Calculated properties

Q: What does PBE give for Ag₂HfWO₆ (C2, No. 5)?
A: The me* is 0.80 mₑ.

Task: estimate the LDA result for ordered Bi₂S₁.₅Te₁.₅ (Cm, No. 8) (ε_biax = +2.4% in the (100) plane).
Answer: me* 0.40 mₑ

Task: estimate the PBEsol result for CdHg₂Te₃ (C2, No. 5) (+1.5% [100] uniaxial strain, lateral dimensions fixed).
Answer: me* 0.38 mₑ

Task: estimate the PBE result for ScAl3O6 (R3) (on the lattice of ScGa3O6).
Answer: me* 0.53 mₑ

Q: What does PBEsol give for ordered Ga₀.₅Al₀.₅P₀.₇₅As₀.₂₅ (Pm, No. 6) (ε_biax = +1.2% in the (100) plane)?
A: The me* is 0.36 mₑ.

Q: What does r²SCAN give for Rh2O3(III)-type In₂O₃ (shear strain of +0.75% between the [100] and [001] directions)?
A: The me* is 0.18 mₑ.
As measured, unstrained In2O3 (Ia-3) has an electron mass of 0.3 m_e (crystalline).

Task: estimate the r2SCAN+rVV10 result for ZrSi₃C₄ (P3m1, No. 156).
Answer: me* 1.18 mₑ

Q: What does PBEsol give for YIn₂N₃ (C2/c, No. 15) (-4.5% (001) biaxial strain, out-of-plane dimension fixed)?
A: The me* is 0.18 mₑ.

Q: What does LDA give for TiO₂-II (ε_biax = +1% in the (100) plane) (remark: doubtful)?
A: The me* is 1.82 mₑ.
In the lab, unstrained TiO2 (anatase, I41/amd) shows an electron mass of 1 m_e (smallest effective mass, slightly oxygen-deficient).

Q: What does PBEsol give for MgZnSiO₄ (Imma, No. 74)?
A: The me* is 0.33 mₑ.

Q: What does r2SCAN+rVV10 give for cubic LaAlO₃ (Pm3̄m, No. 221)?
A: The me* is 0.53 mₑ.

Q: What does PBEsol give for HfGeO4 (Cmmm)?
A: The me* is 0.34 mₑ.